DFT results

AuIn2 (Fm-3m), Li substituting for Au, 1 in 8; hybrid DFT (HSE06); density of states N(E) averaged over approximately E_F ± 0.4 eV: 0.282 states/eV per atom
tetragonal Al₃NiCoRu (P4mm, No. 99), substitutional silicon impurity at the aluminum site (next to 6 Al, 4 Co and 4 Ni), 1-in-12 replacement; GAM; density of states N(E) averaged over approximately E_F ± 0.4 eV: 0.472 states/eV per atom; electron spin polarization in an energy window around E_F: 1.42 %; total spin magnetic moment of the cell: 1.105 Bohr magnetons; largest local spin magnetic moment μ_spin: 0.389 Bohr magnetons
TiRu3P2 (Pmc21); vdW-DF3-opt2; density of states N(E) averaged over approximately E_F ± 0.4 eV: 0.465 states/eV per atom
monoclinic ordered Ge₀.₅Si₅.₅C (Cm, No. 8); DFT (r2SCAN); density of states N(E) averaged over approximately E_F ± 0.4 eV: 0.041 states/eV per atom
trigonal Mo₃TaCN₃ (P3m1, No. 156), substitutional chlorine impurity at the carbon site, 1-in-4 replacement; vdW-DF-cx (remark: doubtful: the average over energy may be far from the value at the Fermi level itself, and can even change the other way); density of states N(E) averaged over approximately E_F ± 0.4 eV: 0.375 states/eV per atom
LaCu2Sb2S2O4 (I4/mmm); rVV10; density of states N(E) averaged over approximately E_F ± 0.4 eV: 0.409 states/eV per atom
orthorhombic Sn₄IrPt₃La₂ (C222, No. 21), neutral tin vacancy (site 1 of 3), 30 atoms per supercell; DFT (PBEsol); density of states N(E) averaged over approximately E_F ± 0.4 eV: 0.646 states/eV per atom
A15 Mo₃Ge, substitutional titanium impurity at the molybdenum site, 1-in-24 replacement; DFT (r2SCAN); density of states N(E) averaged over approximately E_F ± 0.4 eV: 0.472 states/eV per atom
Pt2AuAg3 (P-3m1), Pb substituting for Ag, 1 in 18; r2SCAN-L; density of states N(E) averaged over approximately E_F ± 0.4 eV: 0.409 states/eV per atom
hexagonal Pd₆Ge₂S (P-62m, No. 189), substitutional manganese impurity at the palladium site (4-fold site), x_Mn = 16.7%; AM05; density of states N(E) averaged over approximately E_F ± 0.4 eV: 0.390 states/eV per atom; electron spin polarization in an energy window around E_F: -19.63 %; total spin magnetic moment of the cell: 1.773 Bohr magnetons; largest local spin magnetic moment μ_spin: 2.064 Bohr magnetons
tetragonal CuPd₂Mg (P4/mmm, No. 123), neutral antisite copper on the palladium sublattice, 32 atoms per supercell; hybrid DFT (HSE06); density of states N(E) averaged over approximately E_F ± 0.4 eV: 0.204 states/eV per atom
BaSr4Ca4 (I4/mmm), neutral Ba-on-Ca antisite, 27-atom cell; r2SCAN+SOC; density of states N(E) averaged over approximately E_F ± 0.4 eV: 1.237 states/eV per atom
rhombohedral Ti₃ScMg₂S₈ (R-3m, No. 166), substitutional selenium impurity at the sulfur site (next to 1 Mg and 3 Ti), 1-in-16 replacement; mBEEF (remark: doubtful: the average over energy may be far from the value at the Fermi level itself, and can even change the other way); density of states N(E) averaged over approximately E_F ± 0.4 eV: 0.623 states/eV per atom
tetragonal Al₅CoY (P4/mmm, No. 123), substitutional germanium impurity at the aluminum site (12-fold site), 1-in-20 replacement; DFT (r2SCAN) (remark: doubtful: the k-mesh, or the interpolation on it, may be too coarse); density of states N(E) averaged over approximately E_F ± 0.4 eV: 0.305 states/eV per atom
KBaTa2O6 (Fm-3m), neutral N interstitial, 30-atom cell; DFT (PBEsol); density of states N(E) averaged over approximately E_F ± 0.4 eV: 0.154 states/eV per atom
tetragonal Ta₂Ge (I4/mcm, No. 140); DFT (PBEsol); density of states N(E) averaged over approximately E_F ± 0.4 eV: 0.600 states/eV per atom
orthorhombic Ni₃Pt₂Fe₃ (Pmmm, No. 47); BEEF-vdW; density of states N(E) averaged over approximately E_F ± 0.4 eV: 0.821 states/eV per atom; electron spin polarization in an energy window around E_F: -51.35 %; largest local spin magnetic moment μ_spin: 2.979 Bohr magnetons
orthorhombic MoNb₂TaS₈ (Pmm2, No. 25), neutral sulfur vacancy (site 1 of 4), 24 atoms per supercell; HSE06+D3(BJ) (remark: doubtful: the average over energy may be far from the value at the Fermi level itself, and can even change the other way); density of states N(E) averaged over approximately E_F ± 0.4 eV: 0.339 states/eV per atom
hexagonal Al₃NiSr₃Ge₂ (P-62m, No. 189); DFT (PBEsol); density of states N(E) averaged over approximately E_F ± 0.4 eV: 0.467 states/eV per atom; shear modulus (VRH average): 36.74 GPa; polycrystalline Young's modulus (Hill): 91.14 GPa; second-order elastic constant C11: 88.10 GPa; second-order elastic constant C12: 36.16 GPa; second-order elastic constant C13: 42.38 GPa
cubic Ni₄PdW (F-43m, No. 216), neutral antisite nickel on the palladium sublattice, 24 atoms per supercell; rVV10; density of states N(E) averaged over approximately E_F ± 0.4 eV: 0.927 states/eV per atom
tetragonal In₃Sc₂Sr (P4/mmm, No. 123), neutral scandium vacancy, 24 atoms per supercell; DFT (r2SCAN); density of states N(E) averaged over approximately E_F ± 0.4 eV: 0.613 states/eV per atom
tetragonal InPt₆Cr (P4/mmm, No. 123), neutral antisite chromium on the platinum sublattice (next to 4 Cr and 8 Pt), 32 atoms per supercell; DFT (r2SCAN); density of states N(E) averaged over approximately E_F ± 0.4 eV: 0.812 states/eV per atom; electron spin polarization in an energy window around E_F: 48.87 %; total spin magnetic moment of the cell: 14.61 Bohr magnetons; largest local spin magnetic moment μ_spin: 3.056 Bohr magnetons
rhombohedral Al₂PtBa (R3m, No. 160); DFT (r2SCAN); density of states N(E) averaged over approximately E_F ± 0.4 eV: 0.648 states/eV per atom
D022 niobium trialuminide; DFT (r2SCAN); density of states N(E) averaged over approximately E_F ± 0.4 eV: 0.160 states/eV per atom